DFT results

* BGa$_{3}$In (Pm$\bar{3}$m): PBE formation energy from the elements 0.38 eV atom⁻¹
* Cs2CdS2O6 (R-3m): PBEsol theoretical minimum direct band gap 3.479 eV
* B$_{2}$Fe$_{4}$MnP (I4/mcm), -4.5% biaxial strain parallel to (100): PBEsol cell parameter along the c axis 9.654 Å, crystal density 7.746 g/cm3, avg. NN distance r$_{NN}$ 2.018 Å, shortest Mn–X distance (X in the first shell) 2.059 Å, largest Mn–ligand distance in the first coordination shell 2.261 Å, perpendicular strain ε$_{⊥}$ along the (100) normal 4.954 %
* SnSiC2 (P3m1), P3m1 order with 12% unlike pairs: SevenNet-l3i5 (machine-learned potential) formation energy from the elements 0.40 eV atom⁻¹
* orthorhombic tungsten molybdenum rhenium sulfide (WMo2ReS8) (Imm2, orthorhombic), (010) biaxial strain, ε = +0.8%: PBE+D3(BJ) lattice constant a 3.165 Å, lattice constant b 24.02 Å, cell parameter along the c axis 5.488 Å, crystal density 6.513 g/cm3, avg. NN distance r$_{NN}$ 2.398 Å, shortest Mo–X distance (X in the first shell) 2.403 Å
* zirconium germanate (ZrGeO$_{4}$) (P$\bar{4}$2$_{1}$m): MACE-MPA-0+D3(BJ) (machine-learned potential) Voigt–Reuss–Hill shear modulus 92.12 GPa, VRH Young's modulus 237.9 GPa, second-order elastic constant C$_{11}$ 242.0 GPa, second-order elastic constant C$_{12}$ 164.8 GPa, second-order elastic constant C$_{13}$ 132.4 GPa, second-order elastic constant C$_{33}$ 382.3 GPa
* gamma-nickel: CHGNet 0.3.0 (machine-learned potential) incompressibility 216 GPa [lab value: bulk modulus 188 GPa (fcc, 0 K)]
* Fe2CoNiB4 (Pm): PBEsol magnetic moment 0.14 μB/atom
* Sr2ZrGeO6 (Fm-3m): B3LYP theoretical VBM–CBM gap 6.36 eV
* thallium bismuth selenide (TlBiSe$_{2}$) (R$\bar{3}$m), +2% biaxial strain parallel to (0001): PBEsol volume per atom 29.1 Å³ per atom
* GaIn$_{2}$P$_{3}$ (Imm2): PBE+SOC effective mass of electrons 0.08 m0
* CrMo$_{2}$N$_{4}$W (P3m1), -1% biaxial strain parallel to (0001): PBE (remark: doubtful) volume per atom 9.6 Å³ per atom